[r2SCAN+rVV10] slab of W(110) with preadsorbed O (0.50 ML, 2×1 pattern, threefold hollow positions) and 10.6 Cl atoms subsequently adsorbed per nm², 1.13 nm² slab cell (remark: a rebuilt layer, which a real surface needn't reach; from a provisional projection): mean ICOHP per Cl-W bond, added Cl with 1 W neighbors = -4.70 eV, ICOBI-derived mean bond order of Cl–W bonds formed by added Cl having 1 W in the first coordination shell = 0.85